Computed values

When AlIn4NAs3Sb in Cm is calculated with DFT-PBEsol (remark: doubtful: the cell and its end members may not have kept one structure), the ΔH<sub>mix</sub> relative to Al<sub>5</sub>NAs<sub>3</sub>Sb (Cm) and In<sub>5</sub>NAs<sub>3</sub>Sb (Cm) is 27.32 meV per atom.